DFT results

crystal & system & functional & remark & ¹⁷O QCC (C_Q) [MHz] \\
\hline
amorphous InGaZnO4 of low density (5.53 g/cm³) & O atom (bonded to 2 In, 1 Ga and 1 Zn; 3.23 Å from the defect) at an O vacancy holding one H (charge +1; as H on metal; the missing O was bonded to 3 Ga and 1 Zn; nearest metals Ga at 2.1 Å, Zn at 2.2 Å, Ga at 2.4 Å, Ga at 2.5 Å and Ga at 3.1 Å) & HSE06 on r2SCAN geometries & such values missed their lab check; a learned potential made the glass; the structure isn't a minimum in HSE06 & 3.72 \\